Computed values

According to DFT (r2SCAN), interstitial F in rutile TiO2 [P42/mnm] (remark: the guest may have taken a host atom's site) has a nearest-neighbor F-Ti distance (charge state +1) of 2.10 angstrom.